DFT results

We ran DFT-PBEsol on Ba-substituted polar orthorhombic Hf0.25Zr0.75O2 with Ba on 3.12% of cation sites and 1.56% of the O sites vacant to compensate it (stress-free, one quasi-random Zr24Hf7BaO63 cell) (remark: not checked against measurements) and found that its Hill average of the bulk modulus, KH is 194 GPa and its GH is 98 GPa.
When the breaking of the silicon-silicon bond in SiF3-SiH2OH (a molecular model of silicon) by the HF2⁻ ion in water (3 further explicit waters, etchant at 1 mol/L, associative path) is calculated with ωB97M-V/SMD//B3LYP-D4 (remark: this method missed its lab check), the Gibbs energy at 25 °C of the third reaction intermediate (bond broken, new group bonded to the center) minus that of the separated reactants is 11.5 kJ/mol, the Gibbs energy of the Si–O bond-forming transition state TS4 referenced to infinitely separated reactants at 25 °C is 22.7 kJ/mol, the Gibbs free energy of INT4 relative to the separated reactants (bond broken, new group on the centre) at 25 °C is -2.6 kJ/mol, the free energy of TS5 (3 H transfers) relative to isolated reactants at 25 °C is 12.7 kJ/mol and the G(product complex) − G(separated reactants) at 25 °C is -181.1 kJ/mol.
We ran DFT-r2SCAN on Nb incorporated on the Zr sublattice (Nb_Zr) in rock-salt ZrN (space group Fm-3m, cubic) (remark: not checked against measurements) and found that its elastic dipole P, with Pij = P δij (positive for expansion of the host) is -4.3 eV.
We ran DFT-HSE06 on S incorporated on the O sublattice adjacent to Zr incorporated on the Si sublattice (S_O–Zr_Si) in alpha-quartz SiO2 (net spin 0 μB at charge 0 and 1 μB at charge -1) (remark: such values missed their lab check) and found that its PL FWHM (0 K, hole capture, initial charge -1) is 0.57 eV.
We ran r2SCAN ΔSCF on r2SCAN+rVV10 geometries on a surface Ga atom (bonded to 3 N, and to C of the adsorbate; 0.1 Å above the adsorbate-free surface's top heavy atom) beside intact adsorbed Pt(MeCp)Me3 on clean GaN(10-10) (coverage 1.01 per nm²) (remark: its lab check passed, but had no case like this; partly dissociated, with a bond stretched by over 18%; at best metastable, as a reacted form is lower) and found that its gallium 2p3/2 core-electron binding energy shift (ΔCEBE) from the same level in the substrate is -0.19 eV, its Ga 2p3/2 core-level shift excluding final-state screening, relative to the same line of the substrate is -0.10 eV and its final-state (screening) contribution to the Ga 2p3/2 binding energy shift from the substrate line is -0.09 eV.
When vacancy-assisted Ni migration in NbC (space group Fm-3m, cubic) (on Nb's site, paired with a vacancy of Nb, rich limits set by the pure elements or spontaneous vacancies, ignoring other compounds) is calculated with optB86b-vdW on r2SCAN geometries (remark: the same calculation in r2SCAN missed its lab check; a lower path may be missing; diffusion in real samples may be far faster), the Nb-rich activation energy for diffusion via equilibrium vacancies is 7.26 eV and the C-rich activation energy for diffusion via equilibrium vacancies is 7.13 eV.
When the CH3 adsorbate on Mo(110) precovered with ethylcyclopentadienyl at an areal density of 2.3 nm⁻² (1.75 nm² cell) is calculated with optB88-vdW//rev-vdW-DF2 (remark: the same calculation in rev-vdW-DF2 missed its lab check on clean surfaces), the adsorption energy ΔE_ads (exothermic negative) is -2.40 eV.
When F interstitial migration in B1 TaC (path: the lowest for long-range travel) is calculated with DFT-r2SCAN (remark: not checked against measurements), the activation barrier for hopping is 1.16 eV, the ΔVm (> 0 if the migration barrier rises under compression) is 0.9 Å³, the dE_m/dε for in-plane biaxial strain, (001) plane (ε > 0 in tension) is -31 meV/% and the strain derivative of the migration barrier for uniaxial stress along [100] (tensile strain positive) is -13 meV/%.